Computed values

crystal, system, theory, remark, "dTS(C-O), breaking bond [angstrom]", "absolute value of the transition-state imaginary frequency, frozen slab [cm^-1]", net atomic Bader charges summed over the adsorbate in the transition state [e], change in forward activation energy on including zero-point energy [eV]
the reaction CCCHCHCHCHCHO* → CHCHCHCHCHCC* + O* on Cu(111), -, rev-vdW-DF2, -, 1.96, 346, -1.41, -0.06
dissociation of adsorbed CO into C and O adatoms on Ru(10-15) at an initial O coverage of 14.8 nm⁻², 1.35 nm² surface supercell, rev-vdW-DF2, "the barrier may be too high, as the path starts above the reactants' lowest state; the surface itself rearranges; the layer rearranges into a higher form than its reference, and a lower one may exist; the search may have missed a lower arrangement of the layer", 1.97, 384, -1.09, -0.07
dissociation of adsorbed CO into C* and O* on Rh(111), -, rev-vdW-DF2, -, 1.86, 464, -0.86, -0.06
dissociation of adsorbed CHCHO into adsorbed C₂H₂ and O on Mo(111), -, rev-vdW-DF2, -, 1.93, 379, -1.82, -0.12
dissociation of adsorbed CCHCH(O)CHC into adsorbed CCHCHCHC and O on Ir(111), -, rev-vdW-DF2, -, 2.01, 325, -1.12, -0.04